DFT results

PET-OMat-S (machine-learned potential) gives BaPt3Ge2 in P6/mmm, hexagonal (remark: doubtful: it relaxed to a cell whose proportions differ from the given one's by over 8%) a lowest zone-center optical phonon frequency (negative if imaginary) of 33.66 1/cm. DFT-r2SCAN predicts that ordered Sc0.8Al0.2N in Immm, orthorhombic has a lowest zone-center optical phonon frequency (negative if imaginary) of -79.35 1/cm.